α-quartz SiO2, carbon-fluorine pair (C_Si–F_O), charge 0, spin 1/2, about C1 symmetry, nucleus: O with 1 C at 1.34 Å and 1 Si at 1.60 Å, 1.34 Å from the atom with the most spin by PBEsol on HSE06 geometries -> isotropic ¹⁷O hyperfine coupling a -38.8 MHz, axial ¹⁷O hyperfine coupling b (A∥ = a + 2b) -15.4 MHz, quadrupole coupling eQVzz/h of ¹⁷O -9.71 MHz, net spin on the atom (in its Voronoi cell) 0.097 electrons
monoclinic HfO2 (space group P21/c), Fe on Hf's site, charge -1, spin 5/2, about C1 symmetry, nucleus: O with 3 Hf at 2.11 to 2.19 Å and 1 Fe at 2.30 Å, 2.3 Å from the atom with the most spin by HSE06 -> isotropic ¹⁷O hyperfine coupling a -6.73 MHz, axial ¹⁷O hyperfine coupling b (A∥ = a + 2b) -1.88 MHz, quadrupole coupling eQVzz/h of ¹⁷O -1.07 MHz, field-gradient asymmetry η 0.43, net spin on the atom (in its Voronoi cell) 0.046 electrons, net s spin on the atom (in its PAW sphere) 0.004 electrons